Simulation summary

formula; space group; system; method; remark; result
rhombohedral Hg2NiTeO6; R-3, #148; point defect v_O[0], cell size N_atoms = 40; r²SCAN; not the ground state; "average outward displacement of the defect's nearest neighbors 0.008 Å; largest displacement magnitude among host-lattice atoms 0.242 Å"
SbAsTe3; C2/m; Si substituting for Sb, 1 in 6; r²SCAN+D3(BJ); -; substitution energy E_sub 0.73 eV
Ca2ScO3; -; (001)-oriented slab, ~10 Å slab cut parallel to {110} of the cubic parent structure, with Mg occupying the outermost Ca sites; PBEsol; -; work function 3.98 eV
triclinic GaAl2N2As; P1, #1; -; r²SCAN; -; "a 3.396 Å; b 5.564 Å; length of lattice vector c 9.203 Å"
orthorhombic ZrMoSi (100) surface; Pnma, #62; 10.4 Å thick film; PBEsol; -; average DOS within approximately ±0.2 eV of the Fermi level 0.721 states/eV per atom
monoclinic V2CdBr6; C2/m, #12; atomically thin sheet, 2L; HSE06+D3; not the ground state; VBM depth below vacuum 6.48 eV
monoclinic Ba3Pd2Cu2; C2/m, #12; -; r²SCAN; -; formation energy -0.32 eV per atom
Ta2RuPt; I4/mmm; (100) surface, 4.0 Å film; HSE06; doubtful: it includes the strain energy of another functional's geometry; surface energy γ 2.86 J/m2